Computed values

cubic InCuZr6 (No. 200)
functional: HSE06
isotropic Poisson ratio (VRH): 0.267
longitudinal sound velocity vl (polycrystalline): 4.900 km s⁻¹
polycrystalline shear wave velocity: 2.764 km s⁻¹
Debye temperature from elastic wave velocities: 330.2 K

La2CuC (Immm)
functional: PBEsol
isotropic Poisson ratio (VRH): 0.301
longitudinal sound velocity vl (polycrystalline): 3.323 km s⁻¹
polycrystalline shear wave velocity: 1.774 km s⁻¹
Debye temperature from elastic wave velocities: 203.9 K

orthorhombic AuCaC2 (No. 38)
functional: PBEsol
isotropic Poisson ratio (VRH): 0.281
longitudinal sound velocity vl (polycrystalline): 4.598 km s⁻¹
polycrystalline shear wave velocity: 2.538 km s⁻¹
Debye temperature from elastic wave velocities: 345.1 K

orthorhombic ordered Mg0.5Zn0.5Se (No. 31)
functional: PBEsol
remark: doubtful: two programs disagree under PBEsol
isotropic Poisson ratio (VRH): 0.263